Computed values

At the GGA-PBEsol level, the magnesium cobalt germanide MgCo$_{6}$Ge$_{6}$ [P6/mmm] shows a density of states within about 0.4 eV of the Fermi level of 0.570 states/eV per atom.
According to GGA-PBE, intermetallic Fe$_{2}$IrPd [P4/mmm] (+1.6% biaxial strain in the (001) plane, other dimensions held) (remark: doubtful: the average over energy may be far from the value at the Fermi level itself, and can even change the other way) has a density of states within about 0.4 eV of the Fermi level of 0.818 states/eV per atom.
At the GGA-PBEsol level, C1 Cr1 N1 Zr1 [Cm] shows a density of states within about 0.4 eV of the Fermi level of 0.282 states/eV per atom and a largest spin moment on one atom of 1.992 μB.
At the GGA-PBEsol level, TaCoAl2 [Fmmm] (-1.6% uniaxial strain along [010]) shows a density of states within about 0.4 eV of the Fermi level of 0.943 states/eV per atom, a largest spin moment on one atom of 0.933 μB, an energy relative to the unstrained cell of 2.760 meV/atom and a uniaxial stress, positive in tension of -3.961 GPa.
At the DFT-LDA level, As1 Br1 Zn2 [P3m1] shows a density of states within about 0.4 eV of the Fermi level of 0.251 states/eV per atom.
According to AM05, Cd1 Mn1 S1 Se1 [R3m] has a density of states within about 0.4 eV of the Fermi level of 0.165 states/eV per atom and a largest spin moment on one atom of 4.276 μB.
At the TPSS level, C2 Rh6 S2 Sc1 [Pm] shows a density of states within about 0.4 eV of the Fermi level of 0.564 states/eV per atom.
At the PBE+D3(BJ) level, the titanium molybdenum vanadium telluride TiMo$_{2}$VTe$_{8}$ [Pm] (-1.2% biaxial strain in the (001) plane) shows a density of states within about 0.4 eV of the Fermi level of 0.505 states/eV per atom, an energy relative to the unstrained cell of 3.191 meV/atom and a mean in-plane stress, positive in tension of -1.782 GPa.